{"formula": "amorphous Ga-Zn-O with Ga:Zn = 1:5", "case": "O atom (neighbours Zn at 1.90 Å (which has 3 O), Zn at 1.92 Å (3 O), Zn at 1.97 Å (4 O), Zn at 2.08 Å (4 O); 2.61 Å from the defect) at an O vacancy (charge +2; the missing O was bonded to 1 Ga and 3 Zn; nearest metals Zn at 2.3 Å, Zn at 2.4 Å, Ga at 2.7 Å, Zn at 2.7 Å and Zn at 3.2 Å), 1 eV broadening, energies calibrated against the measured ZnO peak", "xc": "LAK with a full core hole on r2SCAN geometries", "remark": "such values missed their lab check; a learned potential made the glass", "O K-edge XANES onset energy at σ = 0.25 Mb [eV]": 532.49, "center of gravity of the O K-edge absorption from 528 to 548 eV [eV]": 538.37, "1st peak energy in O K-XANES (of 2 peaks) [eV]": 533.7, "energy of the 2nd of 2 peaks in the O K-edge XANES [eV]": 541.4}